DFT results

We ran SOGGA on rhombohedral Sc2SeO (space group R-3m, #166) and found that its calculated band gap is 0.00 eV. We ran PET-OMat-S (machine-learned potential) on orthorhombic GaInNAs (space group Pmn2_1, #31) and found that its volume is 19.4 Å³ per atom. We ran r²SCAN on BaCdOPo (space group P63mc) (+2.25% biaxial strain in the (10-10) plane) and found that its lowest optical phonon at the zone centre (negative if imaginary) is 25.25 cm⁻¹. We ran HSE06 on monoclinic calcium metavanadate (space group C2/m, #12) (+1% strain along the [001] axis, no transverse cell relaxation) and found that its calculated smallest direct gap is 4.522 eV.